Compound	Symmetry	System	Method	Result
alpha-Sn	Fd-3m	+0.8% uniaxial strain along [001]	GFN1-xTB (tight binding)	energy relative to the unstrained cell 0.259 meV/atom; uniaxial stress, positive in tension 0.280 GPa
rock salt CsF	Fm3̄m, no. 225	uniaxial strain ε = +0.8% along [001]	GGA-PBEsol	energy relative to the unstrained cell 0.073 meV/atom; uniaxial stress, positive in tension 0.328 GPa
NaCl-type MgSe	-	-1% isotropic strain within the (001) plane	PET-OMAD-S (machine-learned potential)	energy relative to the unstrained cell 1.839 meV/atom; mean in-plane stress, positive in tension -1.501 GPa
tetragonal LiBa₄CuC₂O₁₀	I4̄2m, no. 121	ε = +1.5% along [100], all other strain components zero	GGA-PBEsol	energy relative to the unstrained cell 1.361 meV/atom; uniaxial stress, positive in tension 2.080 GPa